First-principles data

Crystal & Symmetry & Case & Theory & Remark & Result \\
\hline
Hf3TiS8 & P2/m & - & DFT (LDA) & - & hole conductivity effective mass (directional harmonic mean) 0.652 m₀ \\
Ba$_2$Sr$_2$Mg$_2$P$_3$Cl$_3$ & Cm & - & DFT-r2SCAN & - & calculated band gap 0.31 eV \\
Na4 O8 S1 Se1 & F222, No. 22 & - & DFT (LDA) & - & electron effective mass m* 0.65 m₀ \\
ScInN2 & P-1 & neutral Sc vacancy (site 2 of 2), 24-atom cell & DFT (LDA) & doubtful: the moment doesn't fit the electron count, so bands are partly filled on this k-mesh & M$_{tot}$ per cell 0.781 μ_B; maximum spin magnetic moment on a single atom 0.143 μ_B \\
HfTiMo$_2$C$_4$ (010) & C2/m & t$_{film}$ = 6.2 Å & DFT-r2SCAN & - & electronic density of states near the Fermi level (within about 0.2 eV) 0.509 states/eV per atom \\
ScInO$_3$ (100) & C2/m & t$_{film}$ = 5.8 Å & DFT-PBE & - & E$_{vac}$ − E$_{VBM}$ 6.53 eV \\
AlCl3 & C2/m & sheet, 4 layers & DFT (LDA) & - & conduction band minimum below the vacuum level 2.85 eV \\
ordered Cd$_{0.5}$Hg$_{0.5}$Te (11$\bar{2}$0) & P3m1 & t$_{film}$ = 11.7 Å & PBE+rVV10L & doubtful: it includes the strain energy of another functional's geometry & surface formation energy 0.23 J/m2 \\